Simulation summary

When orthorhombic SiGeO4 (Cmmm) is calculated with PBEsol0, the calculated band gap is 5.82 eV.

We ran WC on CoPt (P63/mmc) (spins alternating (0001) planes) (remark: doubtful: it includes the strain energy of another functional's geometry) and found that its total energy with respect to the ferromagnetically initialised solution is 112.4 meV per Co atom.

We ran PBEsol on monoclinic hafnium tungsten oxide HfWO5 (Pm) and found that its calculated band gap is 0.34 eV.

We ran PBEsol on B1 table salt (+3% [111] uniaxial strain, lateral dimensions fixed) and found that its total (electronic + ionic) dielectric constant is 6.3. In experiments on unstrained NaCl (Fm-3m), the static permittivity is 5.62 (293 K, at 2 MHz).